DFT results

rev-vdW-DF2//r²SCAN+rVV10 run on bare Cu(111), reaction NH2* → NH* + H* (ligand's decomposition on a metal; following NH3 → NH2* + H), 0.88 nm² cell (remark: not checked against measurements) finished: energy barrier = 1.43 eV, reverse activation barrier Ea(rev) = 0.86 eV
HSE06-D3(BJ)//r²SCAN+rVV10 with a ωB97M-V cluster correction run on α-cristobalite SiO2(101) surface with 4.9 single silanols/nm², etch step (*O)2SiF2 + HCOOH(g) → (*O)SiF2(OCHO) + *OH (HCOOH breaking the Si-O back bond; once the site has reacted with 1 HF), 1.63 nm² supercell (remark: r2SCAN+rVV10 missed its lab check on barriers; a higher saddle may lie on the way) finished: Ea (from the adsorbed state) = 0.92 eV, saddle-point energy relative to the separated-reactant asymptote = 0.28 eV, backward barrier = 0.18 eV
rev-vdW-DF2//r²SCAN+rVV10 run on β-Si3N4(10-10) (NH2: 4.5 nm⁻², NH: 4.5 nm⁻²), etch step (*N)2SiF2 + H2O(g) → (*N)SiF2(OH) + *NH (H2O breaking the Si-N back bond; once the site has reacted with 1 HF), 1.32 nm² supercell (remark: r2SCAN+rVV10 missed its lab check on barriers; a lower path may exist) finished: Ea (from the adsorbed state) = 1.85 eV, saddle-point energy relative to the separated-reactant asymptote = 1.18 eV, backward barrier = 1.47 eV
PBE0-D3(BJ) on r²SCAN+rVV10 geometries run on amorphous phase of SnO2, reaction Sn-O + NH3 → Sn-NH2 + H-O of one molecule with one Sn-O bond, for one 2.12 Å bond chosen as representative, with 6 O around the Sn under attack and 4 Sn around the leaving O, at 95°, 100° and 117° to the bond (remark: barely checked against measurements; a learned potential made the glass; other bonds change too; probably about 0.2 eV too low, to judge by coupled cluster on molecules; the search is unsure in glasses with a metal; includes the molecule's move from another atom, where it may react more easily) finished: ETS − E(lowest state of the molecule beside the bond) = 0.75 eV
HSE06-D3(BJ)//r²SCAN+rVV10 run on Si0.5Ge0.5(100)-(2×1), with one H on each dimer atom, etch step (*Ge)(*Si)(*SiH)GeH + HF(g) → (*Si)(*SiH)GeHF + *GeH (HF breaking the Ge-Ge back bond), at the Ge that starts bonded to H at 1.54, Si at 2.40, Si at 2.46 and Ge at 2.44 Å, whose 2.44 Å bond breaks, 1.22 nm² cell (remark: r2SCAN+rVV10 missed its lab check on barriers; one random arrangement of the alloy) finished: Ea (from the adsorbed state) = 1.90 eV, saddle-point energy relative to the separated-reactant asymptote = 1.71 eV, backward barrier = 1.09 eV
RPBE//r²SCAN+rVV10 run on Si(100)-(2×1), with one H on each dimer atom, reaction Si-H* + SiH(NMe2)3 → Si-NMe2* + SiH2(NMe2)2 (ligand's swap with surface hydrogen), 1.18 nm² cell (remark: not checked against measurements) finished: activation energy Ea measured from the adsorbed state = 1.85 eV, saddle-point energy relative to the reactant asymptote = 2.25 eV, reverse activation barrier Ea,r with respect to the adsorbed products = 1.56 eV, overall activation energy (maximum energy increase from any state to any later state, including desorption) = 2.25 eV
RPBE//r²SCAN+rVV10 run on fluorinated C-type Y2O3(111), 9.3 F per nm², etch step *YF3 + HF(g) → *YF3-F + H (on 1 O), where F is shared with Y (HF splitting its H-F bond), 1.94 nm² supercell (remark: not checked against measurements; the surface has many forms, and lower ones may exist) finished: Ea (from the adsorbed state) = 1.07 eV, saddle-point energy relative to the separated-reactant asymptote = 0.68 eV, backward barrier = 0.00 eV
rev-vdW-DF2//r²SCAN+rVV10 run on AlN(10-10), with one F on each top Al and one H on each top N, etch step *Al + *NH2 + HF(g) → *Al-F + NH3(g) (HF turning NH2 into NH3; once the site has reacted with 1 HF), 0.93 nm² cell (remark: not checked against measurements; a higher saddle may lie on the way; the saddle covers only a later part of the step) finished: Ea (from the adsorbed state) = 0.03 eV, saddle-point energy relative to the separated-reactant asymptote = -0.46 eV, overall activation energy (maximum energy rise from any state to any later state, desorption included) = 1.15 eV
ωB97M-V//r²SCAN+rVV10 run on MgCl2(10-14), ligand transfer Cl* + SiI(CH3)3 → I* + SiCl(CH3)3, which hands I to a top Mg atom (originally bonded to 5 Cl), surface unit cell of 1.56 nm² (remark: r2SCAN+rVV10 missed its lab check on barriers) finished: Ea from the adsorbed state = 1.18 eV, saddle-point energy relative to the separated reactants = 0.46 eV, reverse barrier height referenced to the adsorbed products = 0.59 eV
RPBE//r²SCAN+rVV10 run on H-terminated Ge(001)-(2×1), reaction GaCH3(g) + H* → GaH(CH3)* (insertion in a surface bond) at a surface Ge atom, surface cell area 2.56 nm² (remark: not checked against measurements; a lower path may exist) finished: Ea from the adsorbed state = 0.56 eV, ΔETS with reactants at infinite separation as reference = 0.55 eV, reverse activation barrier Ea(rev) = 1.37 eV
ωB97M-V//r²SCAN+rVV10 run on otherwise clean GaSb(110) surface, reaction PH3(g) + Cl* → PH2* + HCl(g) (exchange with a surface group; the molecule's H atom bonds to the surface group's Cl atom, and the rest of the molecule stays on the surface) at a surface Ga atom, H* on an Sb next to the site, 1.58 nm² cell (remark: not checked against measurements; the saddle may be that of another motion) finished: Ea from the adsorbed state = 1.18 eV, ΔETS with reactants at infinite separation as reference = 0.20 eV, Eb,rev referenced to the adsorbed products = -0.06 eV, overall activation energy, largest rise from any state to a later one, with desorption included = 1.73 eV
HSE06-D3(BJ)//r²SCAN+rVV10 run on otherwise clean InAs(001)-β2(2×4) surface, reaction AsH2C(CH3)3(g) + CH3* → AsHC(CH3)3* + CH4(g) (exchange with a surface group; the molecule's H atom bonds to the surface group's C atom, and the rest of the molecule stays on the surface) at a surface In atom at the trench's edge, H* on an As next to the site, 2.96 nm² cell (remark: not checked against measurements) finished: Ea from the adsorbed state = 1.41 eV, ΔETS with reactants at infinite separation as reference = 0.18 eV, Eb,rev referenced to the adsorbed products = 1.39 eV
ωB97M-V//r²SCAN+rVV10 run on β-ZrF4(-111), ligand transfer F* + AlCl2(CH3) → Cl* + AlFCl(CH3), which hands Cl to a top Zr atom (originally bonded to 6 F), 1.80 nm² cell (remark: r2SCAN+rVV10 missed its lab check on barriers; a higher saddle may lie on the way) finished: Ea from the adsorbed state = 0.64 eV, saddle-point energy relative to the separated reactants = -1.00 eV, reverse barrier height referenced to the adsorbed products = 0.36 eV, overall energy barrier, desorption included (largest energy rise from any state to any later state) = 1.70 eV
rev-vdW-DF2//r²SCAN+rVV10 run on GaN (10-10) (clean surface, in-plane strain +1.5%), reaction NH3(g) → NH2* + H* (dissociative adsorption; NH2 goes to the Ga atom and H to the N atom) at two bonded surface atoms (bare Ga and bare N), surface cell area 1.35 nm² (remark: r2SCAN+rVV10 missed its lab check on barriers) finished: Ea from the adsorbed state = 0.79 eV, ΔETS with reactants at infinite separation as reference = -0.67 eV, reverse activation barrier Ea(rev) = 1.07 eV
rev-vdW-DF2//r²SCAN+rVV10 run on amorphous InGaZnO4 with 6.9 OH groups per square nanometer, reaction O-H* + O-GaMe2* → (O)2GaMe* + CH4 (later ligand exchange; following O-H* + GaMe3 → O-GaMe2* + CH4; the grafted Ga is bonded to two O of the surface), surface cell area 1.16 nm² (remark: r2SCAN+rVV10 missed its lab check on barriers; one patch of a glass that a learned potential made; other bonds change too; the ligand first passes to the surface, so it's no direct exchange) finished: energy barrier from a local minimum to a saddle point, largest along the path = 1.41 eV, reverse barrier (largest rise from a minimum to a saddle) = 1.09 eV
rev-vdW-DF2 on r²SCAN+rVV10 geometries run on amorphous GeSe, reaction Ge-Se + CH3OH → Ge-OCH3 + H-Se of one molecule with one Ge-Se bond, mean over 3 typical bonds (remark: barely checked against measurements; a learned potential made the glass; probably about 0.2 eV too low, to judge by coupled cluster on molecules; many such bonds gave no path; at some sites a higher saddle may lie on the way) finished: ETS − E(lowest state of the molecule beside the bond) = 2.09 eV
r²SCAN+rVV10 run on F-terminated wurtzite ZnO(10-10) with 11.9 F/nm², ligand transfer F* + WCl6 → Cl* + WFCl5, which hands Cl to a top Zn atom (originally bonded to 4 F and 1 O), surface unit cell of 1.34 nm² (remark: this method missed its lab check on barriers; the surface is metastable, as it has a lower form) finished: Ea from the adsorbed state = 0.56 eV, saddle-point energy relative to the separated reactants = -0.07 eV, reverse barrier height referenced to the adsorbed products = 0.97 eV, overall energy barrier, desorption included (largest energy rise from any state to any later state) = 0.56 eV
rev-vdW-DF2//r²SCAN+rVV10 run on otherwise clean Ge(111)-2×2 with adatoms, reaction CH3* + H* → CH4(g) (recombinative desorption) at an adatom and the nearest rest atom (Ge-CH3 and Sn-H), 1.66 nm² cell (remark: r2SCAN+rVV10 missed its lab check on barriers) finished: energy barrier = 1.83 eV, Eb,rev referenced to the adsorbed products = 2.40 eV
rev-vdW-DF2//r²SCAN+rVV10 run on otherwise clean GaP(110), reaction H2(g) + Cl* → H* + HCl(g) (exchange with a surface group; the molecule's H atom bonds to the surface group's Cl atom, and the rest of the molecule stays on the surface) at a surface Ga atom, with H bound to one P next to the site, in a cell of 1.25 nm² (remark: not checked against measurements; the saddle covers only part of the step) finished: E_act, referenced to the start of the path = 0.74 eV, saddle-point energy relative to the reactant asymptote = 0.64 eV, reverse barrier (from the adsorbed state) = 0.75 eV, overall activation energy (maximum energy increase from any state to any later state, including desorption) = 1.17 eV
ωB97M-V//r²SCAN+rVV10 run on amorphous AlOF, ligand transfer F* + HCOOH → HCOO* + HF, which hands HCOO to a top Al atom (originally bonded to 4 F and 2 O), 1.39 nm² cell (remark: r2SCAN+rVV10 missed its lab check on barriers; a higher saddle may lie on the way; one site of one small amorphous model; other bonds change too; the barrier may be largely the molecule's release from another site; the starting site has a lower form) finished: Ea from the adsorbed state = 2.26 eV
r²SCAN+rVV10 run on MgF2(110), ligand transfer F* + SnCl4 → Cl* + SnFCl3, which hands Cl to a top Mg atom (originally bonded to 5 F), surface unit cell of 1.58 nm² (remark: this method missed its lab check on barriers; a higher saddle may lie on the way; a lower path may exist; the saddle may be that of another motion) finished: Ea from the adsorbed state = 0.69 eV, saddle-point energy relative to the separated reactants = -0.71 eV, reverse barrier height referenced to the adsorbed products = 0.30 eV
r²SCAN+rVV10 run on amorphous HfO2 with 6.7 OH groups per square nanometer, reaction O-H* + TaCl5 → O-TaCl4* + HCl (first ligand exchange), surface cell area 1.19 nm² (remark: this method missed its lab check on barriers; a higher saddle may lie on the way; one patch of a glass that a learned potential made; the saddle covers only a later part of the step; the saddle may be that of another motion) finished: Ea (relative to an intermediate) = 0.58 eV, ΔETS with reactants at infinite separation as reference = -1.85 eV, overall activation energy, largest rise from any state to a later one, with desorption included = 0.61 eV
RPBE//r²SCAN+rVV10 run on clean InN(000-1)-2×2 with In adatoms, reaction CH4(g) → CH3* + H* (dissociative adsorption; CH3 goes to the In adatom and H to the N rest atom) at an adatom and the nearest rest atom (bare In and bare N), 1.30 nm² cell (remark: r2SCAN+rVV10 missed its lab check on barriers; a spin crossing wasn't calculated) finished: Ea from the adsorbed state = 0.69 eV, ΔETS with reactants at infinite separation as reference = 0.76 eV, reverse activation barrier Ea(rev) = 2.60 eV, energetic span δE, max(Ej − Ei) with state j after state i = 0.76 eV
RPBE//r²SCAN+rVV10 run on hydroxylated TiO2 (anatase) (001), 4.7 terminal OH/nm^2, reaction O-Ti(OtBu)3* + H2O → O-Ti(OH)(OtBu)2* + tBuOH (co-reactant's ligand exchange; following O-H* + Ti(OtBu)4 → O-Ti(OtBu)3* + tBuOH; the grafted Ti is bonded to one O and one OH of the surface), surface cell area 1.28 nm² (remark: r2SCAN+rVV10 missed its lab check on barriers) finished: Ea from the adsorbed state = 0.77 eV, ΔETS with reactants at infinite separation as reference = 0.32 eV, Eb,rev referenced to the adsorbed products = -0.01 eV
HSE06-D3(BJ)//r²SCAN+rVV10 run on LaF3(0001), ligand transfer F* + B(CH3)3 → CH3* + BF(CH3)2, which hands CH3 to a top La atom (originally bonded to 9 F), 1.33 nm² cell (remark: r2SCAN+rVV10 missed its lab check on barriers; a higher saddle may lie on the way; a lower path may exist; the barrier may be largely the molecule's release from another site; the saddle covers only a later part of the step) finished: Ea from the adsorbed state = 1.97 eV, saddle-point energy relative to the separated reactants = 1.21 eV, overall energy barrier, desorption included (largest energy rise from any state to any later state) = 2.11 eV
RPBE//r²SCAN+rVV10 run on clean Si(001)-2×1, strained by −3.0% in its plane, reaction In (second layer) + Si (top layer) → In (top layer) + Si (second layer) (direct exchange between the top two layers; the two bonded atoms swap places directly, with no adatom or vacancy to help), 2.22 nm² cell (remark: not checked against measurements; the surface rearranged as it relaxed) finished: energy barrier from a local minimum to a saddle point, largest along the path = 0.46 eV, reverse activation barrier Ea(rev) = 1.35 eV
rev-vdW-DF2//r²SCAN+rVV10 run on clean GaAs(001)-β2(2×4), reaction Sb(CH3)3(g) → Sb(CH3)2* + CH3* (dissociative adsorption) at the two atoms of one dimer (bare As and bare As), the dimer is a top one, 2.55 nm² cell (remark: r2SCAN+rVV10 missed its lab check on barriers; a higher saddle may lie on the way; the adsorbed state is at another site) finished: Ea from the adsorbed state = 2.77 eV
rev-vdW-DF2//r²SCAN+rVV10 run on amorphous Al2O3 with 7.2 OH groups per square nanometer, reaction O-H* + SiH3(NiPr2) → O-SiH3* + HNiPr2 (first ligand exchange), surface cell area 1.11 nm² (remark: r2SCAN+rVV10 missed its lab check on barriers; one patch of a glass that a learned potential made) finished: Ea from the adsorbed state = 0.37 eV, ΔETS with reactants at infinite separation as reference = -0.45 eV, Eb,rev referenced to the adsorbed products = 0.56 eV, overall activation energy, largest rise from any state to a later one, with desorption included = 0.37 eV
r²SCAN+rVV10 run on zinc-blende-structure ZnS(110), clean, etch step SF6(g) → F and SF5, at the surface (SF6 breaking its S-F bond), surface unit cell of 1.22 nm² (remark: not checked against measurements; a lower path may exist; no saddle was found; other bonds change too) finished: Ea from the adsorbed state = 1.82 eV, highest overall barrier between any state and a later state on the energy profile = 1.82 eV
RPBE//r²SCAN+rVV10 run on otherwise clean AlAs(110), reaction H* + H* → H2(g) (recombinative desorption) at two top atoms that face each other across a trough (Al-H and As-H), 1.36 nm² cell (remark: r2SCAN+rVV10 missed its lab check on barriers) finished: energy barrier = 0.55 eV, reverse activation barrier Ea,r with respect to the adsorbed products = 0.90 eV
RPBE//r²SCAN+rVV10 run on ZnF2(110), ligand transfer F* + AlCl3 → Cl* + AlFCl2, which hands Cl to a top Zn atom (originally bonded to 5 F), surface unit cell of 1.65 nm² (remark: r2SCAN+rVV10 missed its lab check on barriers; no saddle was found) finished: Ea from the adsorbed state = 0.76 eV